First-principles data

MFM capacitor at V = 0 (film: Pca21 Hf0.5Zr0.5O2 (111), both electrodes: Ru (0001)), 6 cation planes thick, ordered alloy, hcp Ru strained to fit the film, abrupt single-domain model, polarization counted from cubic fluorite, with 1 O added for each outermost cation at its top interface, polarized away from the top interface, planes counted from the interface that the polarization points away from
functional: r2SCAN+rVV10
remark: not checked against measurements
Fermi-level density of states of cation layer 1: 0.0065 per eV per cation
Fermi-level density of states of cation layer 2: 0.00034 per eV per cation
Fermi-level density of states of cation layer 3: 2.7e-05 per eV per cation
Fermi-level density of states of cation layer 4: 0.00026 per eV per cation
Fermi-level density of states of cation layer 5: 0.0049 per eV per cation
Fermi-level density of states of cation layer 6: 0.10 per eV per cation

Zr atom occupying an Ta site in amorphous Ru50Ta50, unweighted average over sites
functional: RPBE on r2SCAN geometries
remark: the same calculation in r2SCAN missed its lab check; a learned potential made the glass; only 2 sites gave a value; sites were chosen for an easy hop of the host's atom
vacancy-assisted diffusion activation energy measured from the Ta self-diffusion value (difference of migration barriers, less the binding to the vacancy): -0.55 eV

low-density amorphous InGaZnO4 (4.75 g/cm³), O atom (bonded to 2 In and 2 Zn; 3.71 Å from the defect) at interstitial H (charge -1; as H on metal; nearest metals Ga at 1.6 Å, Zn at 2.1 Å, Ga at 3.2 Å, Zn at 3.4 Å and In at 3.7 Å)
functional: DFT-r2SCAN
remark: not checked against measurements; a learned potential made the glass; usually not the lowest form at this charge; without the cell's charged background, about 0.2 eV higher per unit of positive charge; with the core hole its sign may differ
initial-state O 1s binding energy relative to the average for oxygen in the defect-free film: -0.17 eV
initial-state O 1s core-level binding energy shift relative to the same atom in the defect-free structure: -0.10 eV

the gas-phase dissociation GeMe(NH2)3 → GeMe(NH2)2 + NH2
functional: PBE0-D3(BJ)//ωB97X-D3(BJ)
remark: not checked against measurements
BDE(0 K): 3.60 eV

amorphous indium gallium zinc oxide with an atomic ratio of In:Ga:Zn = 3:1:1, O atom (bonded to 4 In; 2.91 Å from the defect) at an O vacancy (charge 0; the missing O was bonded to 3 In and 1 Ga; nearest metals Ga at 1.6 Å, In at 1.8 Å, In at 2.4 Å, In at 2.7 Å and In at 3.4 Å)
functional: DFT-r2SCAN
remark: such values missed their lab check; a learned potential made the glass
C_Q(¹⁷O): 3.89 MHz
electric field gradient asymmetry parameter: 0.66

Sb_5 on monolayer h-BN, lowest total energy among the structures sampled, no cluster-surface reaction
functional: rev-vdW-DF2
remark: the same calculation in r2SCAN+rVV10 missed its lab check
binding energy per atom relative to isolated adatoms (positive = bound): 2.20 eV
binding energy of one atom to the rest of the adsorbed cluster, relative to an isolated adatom (positive if bound): 1.57 eV
E_b/n relative to isolated gas-phase atoms (positive = bound): 2.38 eV
reaction energy for dissociation into adsorbed fragments of 3 and 2 atoms: 2.12 eV

Gd/Ta co-substituted Pca2₁ ZrO2 (Gd on 3.12% of cation sites, Ta on 3.12% of cation sites), zero external stress, single Zr30GdTaO64 SQS cell, concerted ferroelectric switching by O migration across the cation layers via Pbcm
functional: DFT (LDA)
remark: the same calculation in r2SCAN+rVV10 missed its lab check; real films switch at far lower fields
E_c (intrinsic, max. path slope, forward): 14.5 MV/cm
backward intrinsic coercive field (maximum-slope estimate from the switching path): 14.9 MV/cm

gas-phase reaction NbBr3 → NbBr2 + Br
functional: ωB97M-V//PBE0-D3(BJ)
remark: not checked against measurements
bond dissociation enthalpy at 298 K: 345.9 kJ/mol
Gibbs free energy of reaction at 298 K and 1 bar: 310 kJ/mol
Gibbs free energy of reaction at 500 K and 1 bar: 285 kJ/mol
Gibbs free energy of reaction at 700 K and 1 bar: 259 kJ/mol